First-principles data

RbBi2 (Fd-3m)
functional: GGA-PBEsol
formation enthalpy: -0.3 eV/atom

aragonite calcium carbonate (Pnma, No. 62)
functional: HSEsol
formation enthalpy: -2.4 eV/atom
experiment: formation enthalpy -2.502 eV/atom (orthorhombic)